{"compound": "SiO2 on the polar faces of 4H-SiC", "system": "C atom (bonded to 1 H at 1.08 Å and 3 Si at 1.86 to 1.88 Å; bonded to the added H; 3.9 Å into the 4H-SiC from the interface at the Si face (0001) of 4H-SiC) (the lower in binding energy of 2 such) at a Si vacancy with added 4 H (charge 0; 3.2 Å into the 4H-SiC from the interface at the Si face (0001) of 4H-SiC) in a stack", "method": "HSE06 ΔSCF", "remark": "atoms' shifts narrowly missed their lab check; one small model of the interface", "core-level C 1s binding-energy shift (relative to the same atom without the defect) [eV]": 0.02}
{"compound": "diamond-cubic Ge", "space_group": "Fd-3m", "system": "vacancy of Ge next to a vacancy of Ge, at the measured lattice, charge -1, spin 1/2, about Cs symmetry, nucleus: Ge with 3 Ge at 2.48 to 2.50 Å, with the most spin, mean of 2 alike", "method": "HSE", "remark": "this charge is never the stable one; may be spin-contaminated; the isotropic part lacks core polarization", "principal ⁷³Ge hyperfine value (smallest in size) [MHz]": -168, "principal ⁷³Ge hyperfine value (middle in size) [MHz]": -169, "principal ⁷³Ge hyperfine value (largest in size) [MHz]": -196}
{"compound": "an O vacancy with 2 N in place of 2 O beside it near the interface of amorphous HfO2 on amorphous InGa3Zn2O8", "system": "0.2 Å into the amorphous HfO2 from interface 1", "method": "r²SCAN", "remark": "one site in one model; the glass itself may hold the carrier; includes a wider rearrangement of the stack; the same calculation in HSE06 missed its lab check", "transition level above valence band of amorphous InGa3Zn2O8 (+2/0) [eV]": 1.71}
{"compound": "amorphous oxide with a metal composition of In:Ga:Zn = 3:1:1", "system": "In atom (neighbours O at 2.07, 2.10, 2.10, 2.14 and 2.43 Å; nearest metal Ga at 3.38 Å; 2.8 Å from the defect) at interstitial H (charge +1; as a hydroxyl; nearest metals In at 2.5 Å, In at 2.8 Å, In at 2.9 Å, In at 3.1 Å and In at 3.1 Å)", "method": "HSE06 ΔSCF on r²SCAN geometries", "remark": "not checked against measurements; a learned potential made the glass; without the cell's charged background, about 0.2 eV higher per unit of positive charge", "core-level In 3d binding-energy shift (relative to its element's mean in the defect-free film) [eV]": 0.57}
{"compound": "gas-phase reaction NbI5 → NbI4 + I", "method": "CCSD(T)//PBE0-D3(BJ)", "remark": "not checked against measurements", "reaction enthalpy at 298 K [kJ/mol]": 131.1}
{"compound": "an O vacancy in a stack of amorphous Al2O3 between Ru(0001) electrodes", "system": "3.6 Å from the electrode's outer plane at interface 2, in the amorphous Al2O3, at a site bonded to 3 Al, 10.5×10¹³ per cm²", "method": "HSE", "remark": "one site in one model; run without spin; not checked against measurements", "formation energy at the electrode's Fermi level (against O2 molecules) [eV]": 6.35, "scavenging energy to move this site's O into the electrode (negative if favourable) (between the electrode's inner atoms) [eV]": 7.44, "energy to move this site's O to the nearer interface (negative if favourable) [eV]": 3.35}
{"compound": "Ni₄LuB", "space_group": "P6/mmm, No. 191", "method": "r²SCAN with spin–orbit coupling", "remark": "not checked against measurements", "ballistic conductance per area (across the (0001) plane) [×10¹⁵ S/m²]": 0.657, "ballistic conductance per area (across the (10-10) plane) [×10¹⁵ S/m²]": 0.357, "ballistic conductance per area (across the (11-20) plane) [×10¹⁵ S/m²]": 0.361, "ballistic conductance per area (across the (10-11) plane) [×10¹⁵ S/m²]": 0.504, "ballistic conductance per area (mean over all planes) [×10¹⁵ S/m²]": 0.498}
{"compound": "β-Si₃N₄(0001) surface with 6.0 NH₂ and 6.0 NH groups per nm²", "system": "etch step (*N)2(*NH)Si(CF3) + H2O(g) → (*N)2Si(CF3)(OH) + *NH2 (H2O breaking the Si-N back bond (to *NH)), surface area of 1.50 nm² per cell", "method": "RPBE//r²SCAN+rVV10", "remark": "r2SCAN+rVV10 missed its lab check on barriers", "activation barrier (from the adsorbed state) [eV]": 2.37, "transition-state energy (relative to the separated reactants) [eV]": 2.34, "reverse barrier (from an intermediate) [eV]": 0.63}
{"compound": "polar orthorhombic (Pca21) HfO₂", "system": "film orientation (011), biaxial strain -3%, switching mode uniform, path via tetragonal", "method": "DFT-LDA", "remark": "not checked against measurements", "switching barrier [meV per formula unit]": 59.9, "spontaneous polarization (half the charge switched along c) [μC/cm²]": 61.9}
{"compound": "the gas-phase dissociation Mo(EtCp)2H2 → Mo(EtCp)2H + H", "method": "B2GP-PLYP-D3(BJ)//ωB97X-D3(BJ)", "remark": "not checked against measurements", "bond dissociation energy at 0 K [eV]": 2.89}
{"compound": "aqueous cleavage of the Sn-O bond of Sn(OH)3-OZn(OH)(H2O)2 (a cluster model of an oxide of In, Ga, Zn or Sn, such as IGZO or ITO) by HF2⁻", "system": "plus 3 explicit H2O, etchant conc. 1 M, route beginning with attachment of the incoming group to the metal", "method": "PBE0-D3(BJ)/SMD//B3LYP-D4", "remark": "this method missed its lab check; in ωB97M-V/SMD it lies below a neighboring minimum, so is no barrier from that side; includes the metal's uptake of water; the metal may hold too few waters; forms with a further bridge, which can be much lower, were left out", "Gibbs energy of the second transition state relative to the separated reactants (H transfer, 25 °C) [kJ/mol]": -76.4}
{"compound": "HfZrO4", "space_group": "Pc", "system": "C on O's site next to interstitial H, polar orthorhombic phase, Hf and Zr in alternate (001) planes, charge +3, on the O site with 2 Zr at 2.04 to 2.16 Å and 1 Hf at 2.13 Å, atom: Zr with 6 O at 2.01 to 2.28 Å, 1 H at 2.42 Å and 1 C at 2.54 Å, 2.3 Å from the defect", "method": "r²SCAN", "Bader charge of Zr (ground state) [e]": 2.63, "change in the Bader charge of Zr (from the perfect crystal) [e]": -0.04}
{"compound": "Mo(110) (clean surface)", "system": "reaction [C5H7O2]* + Mo(MeCp)(CO)2(NO) → [C5H7O2]Mo(MeCp)(CO)(NO)* + CO (Mo(MeCp)(CO)2(NO) = dicarbonyl(methylcyclopentadienyl)(nitrosyl)molybdenum) at a full inhibitor layer of acetylacetone (enol) (bound by Hacac → C5H7O2* + ½ H2; 3.3 per nm²), A = 1.54 nm² per cell", "method": "optB88-vdW//r²SCAN+rVV10", "remark": "not checked against measurements", "reaction energy (from the separated reactants to the adsorbed products) [eV]": 1.52, "reaction energy (from the separated reactants to the separated products) [eV]": 1.54}
{"compound": "reaction SiHFClI(g) + e⁻ → SiHFI⁻(g) + Cl(g)", "method": "B2GP-PLYP-D3(BJ)//ωB97X-D3(BJ)", "remark": "not checked against measurements", "thermochemical threshold energy at 0 K [eV]": 2.39}
{"compound": "elementary step Ir(cyclo[C(CHCH₃)CHCHCHCH])* → Ir* + cyclo[C(CHCH₃)CHCHCHCH]* over IrAl(110) with mixed Al/Ir termination", "method": "harmonic transition-state theory on rev-vdW-DF2", "remark": "this method missed its lab check on barriers; a much lower path may exist", "log10 of the forward rate constant in s⁻¹ (200 °C)": -1.6, "log10 of the forward rate constant in s⁻¹ (300 °C)": 1.0, "log10 of the forward rate constant in s⁻¹ (400 °C)": 2.9, "log10 of the backward rate constant in s⁻¹ (300 °C, per site at unit coverages)": 6.9}
{"compound": "bare Al(111) slab", "system": "surface Al atom (bonded to 9 Al, and to Cl of the adsorbate; 0.1 Å above the adsorbate-free surface's top heavy atom) beside reacted SiCl4 (split into Cl3Si (on Al) and Cl (on Al)), at a coverage of 0.91/nm²", "method": "PBEsol ΔSCF on r²SCAN+rVV10 geometries", "remark": "its lab check passed, but had no case like this; other products may be lower", "core-level Al 2p3/2 binding energy (from the Fermi level, calibrated to one measured line) [eV]": 72.99, "core-level Al 2p3/2 binding-energy shift (relative to the substrate's own line) [eV]": 0.35}